At the anisotropic Eliashberg theory in r2SCAN level, LaCuSbO [P4/nmm] shows a superconducting transition temperature from anisotropic Eliashberg theory with the r2SCAN functional of 0.8 K.

At the anisotropic Eliashberg theory in r2SCAN level, OZn2Zr4 [P4/mmm, No. 123] shows a superconducting transition temperature from anisotropic Eliashberg theory with the r2SCAN functional of 0.7 K.

When Nb2N (phase not stated) is measured, the superconducting temperature is 8.6 K. At the anisotropic Eliashberg theory in r2SCAN level, diniobium nitride [P-3m1, No. 164] shows a superconducting transition temperature from anisotropic Eliashberg theory with the r2SCAN functional of 3.5 K.

According to anisotropic Eliashberg theory in r2SCAN, LiO5Sc4 [I4/m, No. 87] has a superconducting transition temperature from anisotropic Eliashberg theory with the r2SCAN functional of 2.2 K.

At the anisotropic Eliashberg theory in r2SCAN level, Au4In2Na [I4/mmm, No. 139] shows a superconducting transition temperature from anisotropic Eliashberg theory with the r2SCAN functional of 1.7 K.

At the anisotropic Eliashberg theory in r2SCAN level, Ag3Cd [I4/mmm, No. 139] shows a superconducting transition temperature from anisotropic Eliashberg theory with the r2SCAN functional of 0.0 K.

According to anisotropic Eliashberg theory in r2SCAN, MgPt7 [Fm-3m, No. 225] has a superconducting transition temperature from anisotropic Eliashberg theory with the r2SCAN functional of 0.7 K.

At the anisotropic Eliashberg theory in r2SCAN level, C2Nb4Sn [Cmcm, No. 63] shows a superconducting transition temperature from anisotropic Eliashberg theory with the r2SCAN functional of 7.1 K.